Computed values

formula & space group & system & method & remark & surface energy [J/m²] & experiment \\
\hline
(110) B2 rhodium aluminide surface & Pm3̄m, #221 & 8.5 Å slab & PBEsol & doubtful: it includes the strain energy of another functional's geometry & 2.12 & - \\
(010) triclinic scandium orthotantalate surface & P1̄, #2 & 10.2 Å slab & r2SCAN & - & 2.09 & - \\
(110) tetragonal ordered Hf₀.₅Ti₀.₅C surface & P4/mmm, #123 & 8.9 Å slab & PBEsol & - & 1.84 & - \\
pyrite-type OsS2 & Pa-3 & (001) surface, 8.4 Å film & MACE-MPA-0 (machine-learned potential) & - & 1.33 & - \\
Co2NiSi6 & Immm & (100) surface, 5.7 Å film & BLYP & doubtful: it includes the strain energy of another functional's geometry & 1.08 & - \\
(110) tetragonal ordered Hf₀.₅Zr₀.₅O₂ surface & I4₁/a, #88 & 5.4 Å slab & r2SCAN & - & 1.87 & - \\
zinc-blende GaP & F-43m & (110) surface, 11.7 Å film & PBE & - & 0.75 & surface energy 1.5 J/m² (single crystal, (110) face, indentation bend fracture) \\
(112̄0) rhombohedral barium mercury oxide BaHgO₂ surface & R3̄m, #166 & 8.4 Å slab & SevenNet-l3i5 (machine-learned potential) & - & 0.34 & - \\